Computed values

Hf1 N3 Zr2 (P-3m1), (10-10) facet, slab thickness = 11.2 Å
functional: GGA-PBE
surface formation energy: 2.38 J m⁻²

α-NaAlO2, (11-20) facet, slab thickness = 4.3 Å
functional: optB86b-vdW
calculated electronic band gap: 2.22 eV